Computed values

| crystal | space group | case | method | remark | N(E) within ~0.4 eV of E_F [states/eV per atom] |
|---|---|---|---|---|---|
| GaAl4Se7 | Pmn21 | neutral missing Al atom (site 1 of 2), simulation box of 24 atoms | r²SCAN | doubtful: the average over energy may be far from the value at the Fermi level itself, and can even change the other way | 0.224 |
| TaSn2PtSe8 | P3m1 | substitutional Ga impurity at the Sn site (site 2 of 2), Ga doping level: 25% | HSE | - | 0.266 |
| NbWIr2 | Pmmm | - | r²SCAN+SOC | - | 0.682 |
| ZrSnTe4 | - | ultrathin sheet | r²SCAN+rVV10 | - | 0.373 |